Simulation summary

Crystal & Space group & System & Functional & Remark & Result \\
\hline
alpha-aluminum fluoride & - & Ta interstitial (Ta$_{\mathrm{i}}$) & DFT (r2SCAN) & - & d$_{NN}$(Ta–F) at q = +5 1.86 Å; d$_{NN}$(Ta–F) at q = +4 2.00 Å; d$_{NN}$(Ta–F) at q = +2 2.03 Å; d$_{NN}$(Ta–F) at q = +1 2.12 Å; d$_{NN}$(Ta–F) at q = 0 1.99 Å; d$_{NN}$(Ta–F) at q = -1 2.01 Å \\
cubic calcium fluoride & Fm-3m & Ta incorporated on the Ca sublattice (TaCa) & DFT (r2SCAN) & this charge state isn't settled & d$_{NN}$(Ta–F) at q = +3 2.00 Å; displacement of Ta from the lattice site in charge state +3 0.03 Å; d$_{NN}$(Ta–F) at q = +2 2.08 Å; displacement of Ta from the lattice site in charge state +2 0.01 Å; d$_{NN}$(Ta–F) at q = +1 2.22 Å; displacement of Ta from the lattice site in charge state +1 0.00 Å \\
rutile MgF2 & P42/mnm & Ta on Mg's site & hybrid DFT (HSE06) & - & d$_{NN}$(Ta–F) at q = 0 2.13 Å; displacement of Ta from the lattice site in charge state 0 0.01 Å \\